{"formula": "gaseous SeHMe", "case": "name: hydrido(methyl)selenium", "xc": "G0W0@ωB97X-D3(BJ)//ωB97X-D3(BJ)", "binding energy of occupied level 1 counted down from the HOMO, degenerate levels counted once [eV]": 8.9, "binding energy of occupied level 2 counted down from the HOMO, degenerate levels counted once [eV]": 11.7, "binding energy of occupied level 3 counted down from the HOMO, degenerate levels counted once [eV]": 13.3, "binding energy of occupied level 4 counted down from the HOMO, degenerate levels counted once [eV]": 15.2}
{"formula": "monoclinic HfO2", "sg": "P21/c", "case": "C on O's site next to La on Hf's site, charge +3, on the O site with 3 Hf at 2.04 to 2.14 Å, atom: C with 2 O at 1.30 to 1.33 Å and 2 Hf at 2.38 to 2.65 Å, part of the defect", "xc": "r²SCAN", "QTAIM atomic charge of C in the ground state [e]": 1.14}
{"formula": "amorphous indium zinc oxide with an atomic In:Zn ratio of 1:3", "case": "18 In atoms, defect-free, quenched sample 7", "xc": "r²SCAN", "remark": "not checked against measurements; a learned potential made the glass", "initial-state σ(ΔEB) of In 1s across atoms [eV]": 0.31, "most negative initial-state In 1s XPS chemical shift from the mean binding energy [eV]": -0.70, "highest initial-state In 1s binding energy minus the mean for the same atoms [eV]": 0.43}
{"formula": "the reaction AlH2(dmap)* → AlH2* + dmap* on Al/Cu-terminated η2-CuAl(001) (axes b < c < a)", "case": "dmap: 1-dimethylamino-2-propoxide", "xc": "rev-vdW-DF2", "length of the breaking Al-O bond in the transition state [Å]": 2.92, "magnitude of the TS imaginary frequency with the slab atoms held fixed [1/cm]": 136, "net adsorbate charge at the transition state from Bader analysis [e]": -1.36, "ZPE correction to the forward barrier [eV]": -0.10}
{"formula": "ferroelectric LiNbO3", "sg": "R3c", "case": "B on O's site", "xc": "HSE", "remark": "the host's gap is unsure", "charge-state transition level (3+/2+) under the CBM [eV]": 0.73, "charge-state transition level (2+/−) under the CBM [eV]": 0.65, "charge-state transition level (−/3−) under the CBM [eV]": 0.38}
{"formula": "the reaction Al(N(CH3)2)3* → Al(N(CH3)2)2* + N(CH3)2* on Al/Sc-terminated Al3Sc(111) precovered with 2.0 Me-amd per nm²", "case": "2.03 nm² cell, Me-amd: N,N'-dimethylacetamidinate", "xc": "harmonic transition-state theory on RPBE//rev-vdW-DF2", "remark": "may be too fast, as any rise to the separated fragments isn't counted", "common logarithm of the reaction probability per surface collision from the gas phase at 300 °C, layer blocking not included": -24.4}
{"formula": "hafnium zirconate", "sg": "Pc, monoclinic", "case": "point defect Ta_{Hf}, polar orthorhombic phase, Hf and Zr in alternate (001) planes, charge -2, spin 1/2, about C1 symmetry, nucleus: Ta with 6 O at 2.06 to 2.36 Å, part of the defect and with the most spin", "xc": "PBEsol on HSE06 geometries", "remark": "transition-metal guests' couplings missed their lab check; this charge is never the stable one; much of the isotropic part may be the PAW potential's error; the PAW potential made test molecules' isotropic parts too large; the orbital term is left out, and may be large; the isotropic part lacks core polarization", "isotropic part a_iso of the ¹⁸¹Ta hyperfine tensor [MHz]": -64.4}
{"formula": "transition state of the gas-phase abstraction Sb(N(CH3)2)3 + O → Sb(CH3NCH2)(N(CH3)2)2 + OH", "case": "triplet path", "xc": "ωB97X-D3(BJ)", "distance between the C and H atoms of the bond being broken [Å]": 1.26, "bond order (Mayer) of the C–H bond undergoing cleavage": 0.67, "forming O–H bond length [Å]": 1.44, "O–H Mayer bond order (forming bond)": 0.26}